With r2SCAN meta-GGA, we obtain for In3ScY6 [P21/m, No. 11] a maximum sphere-projected spin moment of 0.74 μ_B. With r2SCAN meta-GGA, we obtain for La4Mg5Ge6 [Cmc21] a formation enthalpy of -0.75 eV/atom. With r2SCAN+rVV10, we obtain for ordered Sr0.5Ca0.5Te [P63/mmc, No. 194] an incompressibility of 38 GPa. With r2SCAN+rVV10, we obtain for SrHPO3·H2O [P21/c, No. 14] an electron effective mass along a direction 4° from the reciprocal axis c* of 1.1 mₑ, an electron effective mass along the b axis of 1.8 mₑ and an electron effective mass along a direction 4° from [100] of 3.0 mₑ.